Task: estimate the r2SCAN+rVV10 result for Ir_4 on single-layer MoS2 (not reacted with the substrate) (remark: this method missed its lab check).
Answer: energy of the heaped or upright form less the flat-lying form -0.87 eV

Q: What does HSE06 ΔSCF on r2SCAN+rVV10 geometries give for a C atom (bonded to 3 H and Si; one of 3 alike) of intact adsorbed SiHMe3 on bare amorphous InGaZnO4 (coverage 0.86 per nm²) (remark: its lab check passed, but had no case like this; one small patch, and a learned potential made the glass; at best metastable, as a reacted form is lower)?
A: The BE(C 1s) relative to E_vac of the surface prior to adsorption (single-line experimental calibration) is 290.15 eV.

Task: estimate the PBE0-D3(BJ)//ωB97X-D3(BJ) result for the gas-phase dissociative electron attachment e⁻ + SiH2(NHtBu)2 → SiH2(NHtBu)⁻ + NHtBu (remark: not checked against measurements).
Answer: minimum energy thermochemically required for the reaction at 0 K 3.09 eV

Task: estimate the r2SCAN+rVV10 result for the reaction O-H* + HfCpCl3 → O-Hf(C5H5)Cl2* + HCl (HfCpCl3 = trichloro(cyclopentadienyl)hafnium) at a full inhibitor layer of (dimethylamino)trimethylsilane (bound by SiMe3(NMe2) + H* → SiC3H9* + C2H7N; 2.8 per nm²), less one molecule per cell, on amorphous SiO2 with 4.1 OH per nm² (1.45 nm² cell) (remark: not checked against measurements; one patch of a glass that a learned potential made; the slab has a lower form).
Answer: transition-state energy relative to the separated reactants 0.03 eV, reaction barrier from the adsorbed state 0.78 eV, change in transition-state energy on inhibition, inhibited minus uninhibited, most favourable site on each surface 0.44 eV, ΔE_rxn (separated reactants → adsorbed products) -0.21 eV and overall energy change of reaction from isolated reactants to isolated products 0.08 eV

Task: estimate the GGA-PBEsol result for randomly placed Si atoms on Rh sites in RhSi (space group Pnma) (3.0 per 100 lattice sites, or 6% of the Rh sites) (remark: a cell changed shape, which a film might not allow).
Answer: Fermi-level DOS per atom 0.25 states/(eV atom)

Q: What does rev-vdW-DF2//r2SCAN+rVV10 give for the ligand transfer F* + HCl → Cl* + HF, which hands Cl to a top Al atom (originally bonded to 2 O and 2 F) on amorphous Al2O3 with 7.2 F per nm² (1.11 nm² cell) (remark: r2SCAN+rVV10 missed its lab check on barriers; a lower path may exist; one patch of a glass that a learned potential made; the barrier may be largely the molecule's release from another site; the surface is metastable, as it has a lower form)?
A: The energy barrier from the adsorbed state is 0.71 eV, the transition-state energy relative to the separated reactants is 0.17 eV, the reverse barrier from the adsorbed products is 0.32 eV and the overall barrier including desorption (largest rise from any state to a later one) is 0.78 eV.

Task: estimate the r²SCAN result for Cl(i) in diamond (carbon) (minimum-energy geometry along the jump path) (remark: this method missed its lab check).
Answer: relaxation volume in charge state +1 with the Fermi level at the valence band maximum 18.5 Å^3 and relaxation volume ΔV_rel of the +1 charge state, Fermi energy at the conduction band edge 19.3 Å^3

Q: What does ωB97M-V/C-PCM//B3LYP-D4 give for H3O⁺-mediated Si–C bond hydrolysis in Si(CH3)2(OH)–CH3 (low-k SiCOH cluster model) in aqueous solution (3 extra explicit H2O, [etchant] = 1 M, dissociative mechanism) (remark: this method missed its lab check; no saddle was found, so a constrained structure stands in for it; probably too high, as the hydronium must stay beside the bond)?
A: The third transition-state free energy at 25 °C for silicon–oxygen bond formation with hydrogen transfer, referenced to infinitely separated reactants is 123.5 kJ mol⁻¹.

Q: What does HSE06 on r2SCAN+rVV10 geometries give for the CdSnO3 defect pyrochlore (unstressed) (remark: not checked against measurements; the defect-pyrochlore cell's phonons weren't tested)?
A: The energy relative to perovskite is 1139.1 meV per formula unit.

Task: estimate the r2SCAN+rVV10 on rev-vdW-DF2 geometries result for an ordered monolayer of the thiol C11H24S (R-SH → RS* + ½ H2, R = undecyl) on Au(111) (clean surface) (molecules packed at 5.49 per nm², 2 to a cell) (remark: not checked against measurements; without the metal adatoms that real thiolates bind; without the herringbone reconstruction).
Answer: per-molecule reaction energy ΔEr (from the uncoated surface and gaseous reactant, ΔEr < 0 favorable) -1.37 eV

Task: estimate the DFT-LDA result for Y/H co-substituted polar orthorhombic Hf0.5Zr0.5O2, Y at 3.12% of the cation sublattice and H at 1.56% of the anion sublattice (stress-free, Zr16Hf15YO63H SQS supercell, one configuration) (remark: not checked against measurements).
Answer: average ion-clamped dielectric constant ε∞ 5.32

Task: estimate the r²SCAN result for Se(C) in 4H-carborundum (space group P63mc, #186) (4H host, defect with net charge +2 on the hexagonal carbon lattice site).
Answer: Se self-force constant along the softest principal axis 21.9 eV/Å², intermediate principal value of the onsite force-constant tensor Φii of the selenium atom 22.2 eV/Å² and Se self-force constant along the stiffest principal axis 22.2 eV/Å²

Q: What does DD-PBE0 give for F occupying the oxygen site in amorphous 1:1:4 In-Ga-Zn oxide (original site bonds O–Ga 1.84 Å, O–Zn 1.92 Å, O–In 2.17 Å, EF = E_CBM, chemical potentials from ½F2 and ½O2) (remark: a learned potential made the glass; not checked against measurements; one site in one model)?
A: The energy of formation for charge state +1 is -0.75 eV and the energy of formation for charge state -1 is -0.26 eV.

Task: estimate the optB88-vdW//rev-vdW-DF2 result for MoO2I2 adsorbed on the Mo (111) facet (remark: the same calculation in rev-vdW-DF2 missed its lab check on binding energies; a bond is so stretched that an adsorbate may be little more than its pieces; some starts fell apart, so it may be short-lived).
Answer: adsorption free energy in the harmonic approximation at 200 °C and 10 Pa -5.71 eV, adsorption free energy in the harmonic approximation at 300 °C and 10 Pa -5.42 eV and adsorption free energy in the harmonic approximation at 400 °C and 10 Pa -5.13 eV

Q: What does r2SCAN+rVV10 give for wurtzite GaN with Zn on 6.25% of the cation sites and W on 2.08% of the cation sites (stress-free, one quasi-random Ga44Zn3WN48 cell) (remark: not checked against measurements)?
A: The lattice parameter a is 3.189 angstrom and the unit-cell parameter c is 5.184 angstrom.

Q: What does ωB97M(2) with measured sublimation enthalpies and rev-vdW-DF2's formation energy of the solid give for the reaction Pt(CH3)3Cp(g) + 5/2 SiH2Cl2(g) → PtSi(s) + CpH(g) + 3/2 SiCl2(g) + 3/2 C2H4(g) + 5/2 H2(g) + 2 HCl(g) (remark: the same calculation in ωB97M-V missed its lab check)?
A: The reaction enthalpy at 298 K is 2.44 eV.

Q: What does scalar-relativistic CCSD(T) give for the isolated neutral Li–Nb diatomic system (lowest potential curve found, separated-atom asymptote set to zero) (remark: not checked against measurements)?
A: The energy relative to the separated atoms at R = 0.1 Å is 8466.9 eV, the energy relative to the separated atoms at R = 0.125 Å is 5850.4 eV, the energy relative to the separated atoms at R = 0.15 Å is 4231.8 eV, the energy relative to the separated atoms at R = 0.2 Å is 2460.5 eV, the energy relative to the separated atoms at R = 0.25 Å is 1594.1 eV and the energy relative to the separated atoms at R = 0.3 Å is 1102.1 eV.

Task: estimate the LC-ωPBE-D3(BJ)/SMD//B3LYP-D4 result for the aqueous cleavage of the Si-C bond of Si(CH2SiH3)F2-CH2SiH3 (a cluster model of SiC or SiCO) by water (3 further explicit waters, in pure water, an alternative to the lowest path found, associative path) (remark: this method missed its lab check).
Answer: ΔG‡ at 25 °C (maximum rise in G from the reactants or any prior minimum) 172.7 kJ mol⁻¹

Q: What does harmonic transition-state theory on optB88-vdW//rev-vdW-DF2 give for the reaction Pt(CH3)2* → Pt(CH3)* + CH3* on Pt(111) (remark: the same calculation in rev-vdW-DF2 missed its lab check on barriers; no saddle, as the path falls straight to the products)?
A: The log10 of the forward rate constant in s⁻¹ at 200 °C is 8.0, the log10 of the forward rate constant in s⁻¹ at 300 °C is 8.8, the log10 of the forward rate constant in s⁻¹ at 400 °C is 9.3 and the log10 of the reverse rate constant in s⁻¹ at 300 °C, per site at unit coverages is 8.6.

Q: What does r²SCAN give for cubic titanium(III) nitride (space group Fm-3m, #225) (tensile loading in the [111] direction, uniaxial stress state) (remark: past the first instability in r2SCAN)?
A: The transverse strain ε⊥ orthogonal to [1-10] and the load under an applied tensile strain of 17.5% is -2.9 %, the transverse strain ε⊥ orthogonal to [1-10] and the load under an applied tensile strain of 20% is -3.2 %, the transverse strain ε⊥ orthogonal to [1-10] and the load under an applied tensile strain of 22.5% is -3.3 %, the transverse strain ε⊥ orthogonal to [1-10] and the load under an applied tensile strain of 25% is -3.5 %, the transverse strain ε⊥ orthogonal to [1-10] and the load under an applied tensile strain of 27.5% is -3.6 % and the transverse strain ε⊥ orthogonal to [1-10] and the load under an applied tensile strain of 30% is -3.7 %.

Task: estimate the r²SCAN result for an O atom (bonded to 2 Ga and 1 Zn; to 2 Ga and 2 Zn without the defect; 3.98 Å from the defect) at interstitial H (charge +1; as a hydroxyl; nearest metals Zn at 2.3 Å, Zn at 2.4 Å, Ga at 2.5 Å, Zn at 2.5 Å and Zn at 2.6 Å) in amorphous gallium-zinc oxide (1:2 Ga:Zn) (remark: not checked against measurements; a learned potential made the glass; without the cell's charged background, about 0.2 eV higher per unit of positive charge; with the core hole its sign may differ).
Answer: initial-state oxygen 1s core-electron binding energy minus its mean value in the film without defects 0.35 eV and initial-state contribution to the O 1s binding energy shift, referenced to the same atom with no defect present 0.04 eV

Task: estimate the transition-state theory on HSE06-D3(BJ)//r2SCAN+rVV10 result for the reaction O-H* + HfCp2Cl2 → O-Hf(C5H5)Cl2* + CpH (HfCp2Cl2 = dichlorobis(cyclopentadienyl)hafnium) on hydroxylated monoclinic ZrO2(-111) with 4.5 bridging OH nm⁻² (1.33 nm² surface unit cell, gas-phase pressure of 10 Pa) (remark: r2SCAN+rVV10 missed its lab check on sticking probabilities; a higher saddle may lie on the way; a lower path may exist; includes a rearrangement of the surface; other bonds change too; with estimated vibrations).
Answer: lg(r_net / s⁻¹) per site, competing pathways excluded, T = 150 °C -0.8, lg(r_net / s⁻¹) per site, competing pathways excluded, T = 250 °C 1.7, lg(r_net / s⁻¹) per site, competing pathways excluded, T = 350 °C 3.3 and lg(r_net / s⁻¹) per site, competing pathways excluded, T = 450 °C 3.4

Task: estimate the HSE result for N(O) in quartz-type germanium oxide (lowest-energy structure taken separately for each charge) (remark: the supercell may bias an open shell's anisotropy; not checked against measurements).
Answer: change in defect formation energy at -1.5% volumetric strain under hydrostatic deformation, charge state 0 7 meV, change in defect formation energy at +1.5% volumetric strain under hydrostatic deformation, charge state 0 -7 meV, change in defect formation energy at -2% biaxial strain in the (001) plane for charge state 0 16 meV, change in defect formation energy at +2% biaxial strain in the (001) plane for charge state 0 -16 meV, change in defect formation energy at -1% strain under uniaxial stress along [100] for charge state 0, most favorable orientation -4 meV and change in defect formation energy at +1% strain under uniaxial stress along [100] for charge state 0, most favorable orientation -14 meV

Task: estimate the r2SCAN+rVV10 result for a shorted capacitor of polar (Pca21) Hf0.5Zr0.5O2 (111) between Ir(111) electrodes (6 cation planes thick, ordered alloy, fcc Ir strained to fit the film, abrupt single-domain model, polarization counted from cubic fluorite, at the interface that the polarization points toward) (remark: not checked against measurements).
Answer: distance along the interface normal from the film's last cations to the 1st electrode layer 2.77 angstrom, vertical buckling in the electrode's terminating layer at the interface 0.18 angstrom, Bader charge per unit area of the electrode half nearer the interface -1.38 e/nm², ⟨q_Bader⟩ of the film's outermost O atoms -1.24 e and signed distance from the film's outermost cation plane to its outermost oxygen atom (outward positive) 0.78 angstrom

Task: estimate the r²SCAN result for wurtzite Al0.67Sc0.33N with Ga on 16.7% of the cation sites ((0001) film at +2% biaxial strain, one quasi-random Al24Sc16Ga8N48 cell, single domain) (remark: not checked against measurements).
Answer: piezoelectric stress coefficient e33 2.95 C m⁻², piezoelectric stress coefficient e31 -0.61 C m⁻², piezoelectric stress coefficient e15 -0.12 C m⁻² and e31,f piezoelectric coefficient of a substrate-clamped film -2.66 C m⁻²

Q: What does scalar-relativistic Hartree-Fock give for the isolated neutral La–Ir diatomic system (lowest-energy state found, classical scattering from the repulsive branch, as a function of c.m. collision energy) (remark: not checked against measurements)?
A: The diffusion cross-section Q⁽¹⁾ at E = 100 eV is 5.51 Å², the diffusion cross-section Q⁽¹⁾ at E = 300 eV is 3.78 Å², the diffusion cross-section Q⁽¹⁾ at E = 1000 eV is 2.26 Å² and the diffusion cross-section Q⁽¹⁾ at E = 3000 eV is 1.27 Å².

Q: What does ωB97M-V//ωB97X-D3(BJ) give for the reaction of YCl3 with Si2H6 to form Y(SiH3)Cl2 and SiH3Cl in the gas phase (remark: not checked against measurements; the saddle lies below the separated products)?
A: The enthalpy barrier at 298 K with respect to the free reactants on the singlet potential energy surface is 98.4 kJ mol⁻¹.

Task: estimate the r2SCAN+rVV10 on r2SCAN geometries result for an extra In atom in borosilicate glass with four B to 15 Si (q = +2, EF = Eg/2 above the VBM, average of the lowest-energy sites of all cells) (remark: not checked against measurements; the glass is a bond-switching model).
Answer: heat of solution relative to bulk In 3.75 eV and incorporation energy relative to an isolated In atom 1.11 eV

Q: What does HSE give for Ru(i) in m-hafnium dioxide (charge +1, spin 1/2, about Ci symmetry, nucleus: Hf with 7 O at 2.07 to 2.26 Å and 1 Ru at 2.52 Å, 2.52 Å from the atom with the most spin, mean of 2 alike) (remark: hardly checked against measurements for such a metal; the isotropic part lacks core polarization)?
A: The ¹⁷⁷Hf Fermi contact hyperfine interaction is -1.79 MHz and the dipolar ¹⁷⁷Hf hyperfine coupling constant T (A∥ = a_iso + 2T) is 0.28 MHz.

Q: What does r2SCAN+rVV10//rev-vdW-DF2 give for the elementary step CH3NH2* → CH3* + NH2* over silicon-terminated ZrSi2(021) indexed with c < a < b (remark: not checked against measurements)?
A: The reaction energy with each species adsorbed separately is -2.06 eV.

Q: What does HSE06 on r2SCAN geometries give for an O atom (neighbours In at 2.11 Å (which has 4 O), In at 2.11 Å (5 O), In at 2.24 Å (5 O); 2.19 Å from the defect) at an O vacancy holding one H (charge 0; as H on metal; the missing O was bonded to 2 In, 1 Ga and 1 Zn; nearest metals Zn at 1.9 Å, In at 1.9 Å, Zn at 2.7 Å, In at 2.7 Å and In at 3.5 Å) in amorphous 4:1:1 indium-gallium-zinc oxide (remark: not checked against measurements; a learned potential made the glass; it may ionize in a larger cell; this form is never the stable one in HSE06)?
A: The ¹⁷O isotropic hfcc is -58.8 MHz, the principal value of A(¹⁷O) with the smallest magnitude is -39.2 MHz, the ¹⁷O hyperfine coupling Ayy (intermediate-magnitude principal value) is -39.8 MHz and the principal ¹⁷O HFCC (largest in magnitude) is -97.4 MHz.

Q: What does rev-vdW-DF2 give for the dissociation of adsorbed SiCl3CH3 into adsorbed CH3 and adsorbed SiCl3 on the Ru/Si-terminated (110) surface of CsCl-type RuSi (remark: DFT didn't follow the whole path; an earlier saddle may be higher; further bonds break past the saddle)?
A: The C-Si separation at the saddle point for the dissociating bond is 2.86 angstrom, the magnitude of the TS imaginary frequency with the slab atoms held fixed is 78 cm^-1, the net Bader charge on the adsorbate in the activated complex is -0.39 e and the ZPE difference between transition state and initial state is -0.05 eV.